DFT results

[r2SCAN ΔSCF on r2SCAN+rVV10 geometries] adsorbate-free Co (0001) facet, surface Co atom (bonded to 9 Co, and to O of the adsorbate; 0.1 Å above the adsorbate-free surface's top heavy atom; one of 2 alike) beside intact adsorbed acetic acid, adsorbed at a surface density of 1.19 × 10¹⁴ per cm² (remark: about the mean of a spin-split line): Co 2p3/2 chemical shift referenced to the substrate's own Co 2p3/2 line = -0.16 eV, initial-state term of ΔE_B(Co 2p3/2) relative to the substrate line = -0.20 eV, Co 2p3/2 final-state shift vs. the substrate line = 0.04 eV
[r2SCAN ΔSCF on r2SCAN+rVV10 geometries] adsorbate-free (111) surface of CoSi2 with Si/Co/Si as its top three atomic layers, surface Co atom (bonded to 7 Si, and to S of the adsorbate; 0.2 Å below the adsorbate-free surface's top heavy atom) beside intact adsorbed SOCl2, adsorbed at a surface density of 0.91 × 10¹⁴ per cm² (remark: its lab check passed, but had no case like this; at best metastable, as a reacted form is lower): Co 2p3/2 chemical shift referenced to the substrate's own Co 2p3/2 line = 0.12 eV, initial-state term of ΔE_B(Co 2p3/2) relative to the substrate line = 0.33 eV, Co 2p3/2 final-state shift vs. the substrate line = -0.21 eV